Calculated properties

[DFT-PBEsol] HfZrSi2 (Pmc21), (010) surface, 5.2 Å film: near-Fermi-level density of states (DOS, window half-width ≈ 0.2 eV) = 1.016 states/eV per atom
[DFT (LDA)] rock-salt VC (Fm-3m, No. 225): near-Fermi-level density of states (DOS, window half-width ≈ 0.2 eV) = 0.552 states/eV per atom, mean magnitude of the group velocity on the Fermi surface = 4.730 10⁵ m/s
[DFT-PBEsol] RuIr₂ (0001) (P-3m1, No. 164), d_slab = 6.7 Å: near-Fermi-level density of states (DOS, window half-width ≈ 0.2 eV) = 1.311 states/eV per atom
[DFT-PBEsol] FeB-type TiSi (Pnma), (100) surface, 6.5 Å film (remark: doubtful): near-Fermi-level density of states (DOS, window half-width ≈ 0.2 eV) = 0.562 states/eV per atom